the gas-phase dissociative electron attachment e⁻ + TeCl → Te⁻ + Cl by B2GP-PLYP-D3(BJ)//ωB97X-D3(BJ) (remark: not checked against measurements) → E<sub>th</sub> (thermochemical, 0 K) 0.73 eV